First-principles data

| crystal | symmetry | system | theory | computed E$_{g}$ (G0W0, target gap for shifting the spectrum) [eV] |
|---|---|---|---|---|
| Sr$_{3}$Ca$_{5}$Hf$_{4}$O$_{16}$ | C2 | gap: G0W0, wavelength: 589, thickness: 500 | G0W0@r²SCAN | 6.17 |
| Li$_{2}$ZnSiO$_{4}$ | Pc | gap: G0W0, wavelength: 589, thickness: 500 | G0W0@r²SCAN | 7.28 |